First-principles data

amorphous InGaZnO4 of low density (5.24 g/cm³), In atom (bonded to 5 O; 3.47 Å from the defect) at interstitial H (charge -1; as a hydroxyl; nearest metals Zn at 2.7 Å, In at 2.7 Å, Ga at 3.0 Å, Ga at 3.1 Å and In at 3.2 Å); r²SCAN (remark: not checked against measurements; a learned potential made the glass; metals trap two of the electrons, and in HSE06 such forms are almost never as stable as charge +1; includes a lasting rearrangement of the glass; without the cell's charged background, about 0.2 eV higher per unit of positive charge; with the core hole its sign may differ); initial-state indium 1s core-electron binding energy minus its mean value in the film without defects: 0.18 eV; In 1s binding energy shift in the initial-state approximation, relative to the same atom without the defect: 0.31 eV